First-principles data

formula  case  functional  remark  harmonic wavenumber [cm-1]
SiO2(101) (α-cristobalite, 4.9 single silanols/nm²)  band of the C-H stretch of CH3 bonded to N (the lower in wavenumber of 2 such; one mode per cell) at the reacting site after the step La-O-H* + Hf(NMe2)4 → La-O-Hf(NMe2)3* + HNMe2 (earlier: LaCp3 binds at O-H and loses Cp as CpH, then H2O replaces the grafted group's Cp with OH, releasing CpH (twice)), simulation cell of 1.6 nm²  GGA-PBEsol  such values missed their lab check in r2SCAN+rVV10; another conformer than in r2SCAN+rVV10; other bonds also changed, which the equation doesn't show; the product may have lower forms  2835